PBE predicts that orthorhombic Nb2CN (space group Pmm2, orthorhombic) has an E_f of -0.70 eV atom⁻¹.
HSE06 gives a sheet of In2TeSe (bilayer, 180° twist, Se on top of In) a calculated smallest direct gap of 1.590 eV.
r²SCAN+D3(BJ) predicts that monoclinic W4S4Se3Te (space group Pm, monoclinic) has an electron effective mass of 0.44 m₀.
rev-vdW-DF2 gives FeCoB2 (space group Pmma) (1 + 1 superlattice) (remark: doubtful: it includes the strain energy of another functional's geometry) an E_f of -0.39 eV atom⁻¹.